Calculated properties

gaseous Nb(tBu)F4⁺, doublet, cation of: (tert-butyl)tetrafluoroniobium by ωB97X-D3(BJ) (remark: the ion is at best metastable) -> central atom–ligand distance d(Nb–C) 2.550 Å, shortest distance from the central niobium atom to a ligand fluorine atom 1.808 Å, longest center-to-ligand Nb–F distance 1.814 Å, smallest carbon–niobium–fluorine angle 82 °, maximum C-Nb-F angle 179 °, θ_min(F–Nb–F) 97 °